Calculated properties

* W-site Ge in amorphous W50Si20N30, averaged over sites: RPBE on r²SCAN geometries (remark: not checked against measurements; a learned potential made the glass; only 1 site gave a value; sites were chosen for an easy hop of the host's atom) E_b(solute–V_W), neighbouring pair, positive for attraction 0.34 eV, migration barrier into a neighboring W vacancy 1.47 eV, vacancy-mechanism activation energy referenced to W self-diffusion, ΔE_m − E_b with E_b positive for attraction -0.96 eV
* gaseous Te(OEt)2, name: diethoxotellurium: binary-encounter-Bethe (BEB) theory on G0W0 levels//ωB97X-D3(BJ) (remark: not checked against measurements) peak position of the electron-impact ionization cross section 73 eV
* periclase (MgO), B(Mg), N↑ − N↓ equivalent to 0 μB at q = +1 and 1 μB at q = 0: DD-r²SCAN (remark: such values missed their lab check) Franck–Condon energy E_FC in final charge state +1, from the ground-state geometry of initial charge state 0 2.19 eV, mean number of phonons emitted (Huang–Rhys factor) on relaxing in charge state +1 from the charge 0 geometry 26, effective phonon energy ħΩ in charge state +1, along the +1/0 configuration coordinate 81 meV, effective phonon energy ħΩ in charge state 0, along the +1/0 configuration coordinate 81 meV, photoluminescence linewidth at 0 K for recombination of a valence-band hole with the defect in charge state 0 0.95 eV
* C-type Y2O3, Al(Y), charge +1, spin 1/2, on the Y site with 6 O at a mean 2.28 Å, about C1 symmetry, nucleus: Y with 6 O at 2.23 to 2.40 Å, 2.34 Å from the atom with the most spin: PBEsol on HSE06 geometries atomic spin population (Voronoi partitioning) -0.005 electrons